According to transition-state theory on PBEsol with r2SCAN+rVV10's prefactor, one adsorbed Bi atom on an Ta(110) substrate (remark: the same calculation in r2SCAN+rVV10 missed its lab check on barriers) has a rate per path of hopping in the easiest direction (25 °C) of 550000 s⁻¹, a rate per path of hopping in the easiest direction (100 °C) of 1e+07 s⁻¹, a rate per path of hopping in the easiest direction (250 °C) of 3e+08 s⁻¹ and a rate per path of hopping in the easiest direction (400 °C) of 1.9e+09 s⁻¹.
According to rev-vdW-DF2, the saddle-point configuration for an inward H hop at the Ru(10-11) surface (the most weakly bound atom of an adsorbed layer of 10.6 H atoms/nm² (7 per cell), with the others left on the surface, between its most stable site on the surface and that up to 2.15 Å deep) (remark: the saddle leads to a state with another adatom moved) has a height of H above the clean surface's top atoms of -0.19 Å, a distance from H to the nearest Ru of 1.66 Å, a distance from H to the nearest other H of the layer of 2.12 Å and a Bader charge of H of -0.22 e.
According to GGA-PBEsol, the Si→S substitution at the coincident-site-lattice interface of C54 TiSi2(001) and TiN(111) with N termination (one solute atom per 1.38 nm², matched at 7:19 surface cells, rotated by 4.2°, TiN strained by -3.1% and -3.6%, with a the shortest axis and c the longest) (remark: the same calculation in r2SCAN missed its lab check; an idealized interface, with no sites tried inside the TiN; may depend strongly on the coverage; the conductor would break within itself first; the fracture surfaces are metastable) has a Rice-Wang change in the work of separation per solute atom (negative if embrittling) (solute on the TiSi2 fracture surface) of -1.77 eV.
According to r²SCAN, an O atom (bonded to 1 In and 3 Zn; 3.49 Å from the defect) at interstitial H (charge -1; as H on metal; nearest metals Zn at 1.7 Å, Zn at 1.7 Å, Zn at 2.6 Å, Zn at 2.7 Å and Zn at 2.9 Å) in amorphous In-Zn-O with In:Zn = 1:2 (remark: such values missed their lab check; a learned potential made the glass; usually not the lowest form at this charge; includes a lasting rearrangement of the glass; the sign means little, as η is near 1) has a quadrupole coupling C_Q of ¹⁷O of -2.87 MHz and a field-gradient asymmetry η of 0.93.